- HfO₂ (amorphous, 6.7 surface F per nm²), reaction [C6H6N]H* + Ru(EtCp)2 → [C6H6N]Ru(EtCp)* + EtCpH (Ru(EtCp)2 = bis(ethylcyclopentadienyl)ruthenium) at a full inhibitor layer of aniline (bound by aniline → aniline*; 3.3 per nm²), less one molecule per cell,, A = 1.19 nm² per cell: r²SCAN+rVV10 (remark: an unconfirmed saddle; one patch of a glass that a learned potential made; other bonds change too; the slab has a lower form) Bader charge on the reacting N atom in the transition state -1.13 e, Bader charge on the reacting H atom in the transition state 0.32 e, Bader charge on the reacting Ru atom in the transition state 0.76 e, Bader charge on the reacting C atom in the transition state -0.18 e
- W (110), bare, reaction [C6H5N]H* + Y(MeCp)3 → [C6H5N]Y(MeCp)2* + MeCpH (Y(MeCp)3 = tris(methylcyclopentadienyl)yttrium) at a full inhibitor layer of aniline (bound by aniline → C6H6N* + ½ H2; 2.7 per nm²), A = 1.48 nm² per cell: r²SCAN+rVV10 Bader charge on the reacting N atom in the transition state -1.22 e, Bader charge on the reacting H atom in the transition state 0.22 e, Bader charge on the reacting Y atom in the transition state 1.94 e, Bader charge on the reacting C atom in the transition state -0.21 e
- amorphous Si3N4 with 4.3 NH2 and 4.3 NH per nm², reaction N-H* + Ru(EtCp)2 → N-Ru(EtCp)* + EtCpH (Ru(EtCp)2 = bis(ethylcyclopentadienyl)ruthenium) at a full inhibitor layer of 1,2-ethanedithiol (bound by ethanedithiol + NH2* → C2H5S2* + NH3; 3.4 per nm²), less one molecule per cell,, 1.16 nm² cell: r²SCAN+rVV10 (remark: an unconfirmed saddle; one patch of a glass that a learned potential made; the reference layer relaxed to a lower form; the slab has a lower form) Bader charge on the reacting N atom in the transition state -1.59 e, Bader charge on the reacting H atom in the transition state 0.35 e, Bader charge on the reacting Ru atom in the transition state 0.73 e, Bader charge on the reacting C atom in the transition state -0.20 e
- NH-functionalized TiN(111) with all sites of the next N plane taken by NH, reaction Ru(tmm)(CO)3 → Ru(tmm)(CO)2* + CO (Ru(tmm)(CO)3 = tricarbonyl(trimethylenemethane)ruthenium), A = 0.93 nm² per cell: r²SCAN+rVV10 Bader charge on the reacting N atom in the transition state -1.46 e, Bader charge on the reacting H atom in the transition state 0.38 e, Bader charge on the reacting Ru atom in the transition state 0.75 e, Bader charge on the reacting C atom in the transition state 1.14 e
- Ru (0001), bare, reaction [C7H8N]* + Ru(tmm)(CO)3 → [C7H8N]Ru(tmm)(CO)2* + CO (Ru(tmm)(CO)3 = tricarbonyl(trimethylenemethane)ruthenium) at a full inhibitor layer of p-toluidine (bound by toluidine → C7H8N* + ½ H2; 1.9 per nm²), A = 1.57 nm² per cell: r²SCAN+rVV10 (remark: an unconfirmed saddle) Bader charge on the reacting N atom in the transition state -1.13 e, Bader charge on the reacting Ru atom in the transition state 0.87 e, Bader charge on the reacting C atom in the transition state 1.07 e
- amorphous MoO3 with 4.1 OH per nm² (a model of molybdenum's native oxide), reaction [C6H5N]H* + Ru(EtCp)2 → [C6H5N]Ru(EtCp)* + EtCpH (Ru(EtCp)2 = bis(ethylcyclopentadienyl)ruthenium) at a full inhibitor layer of aniline (bound by aniline + OH* → C6H6N* + H2O; 2.7 per nm²), less one molecule per cell,, 1.46 nm² cell: r²SCAN+rVV10 (remark: one patch of a glass that a learned potential made) Bader charge on the reacting N atom in the transition state -1.18 e, Bader charge on the reacting H atom in the transition state 0.33 e, Bader charge on the reacting Ru atom in the transition state 0.75 e, Bader charge on the reacting C atom in the transition state -0.15 e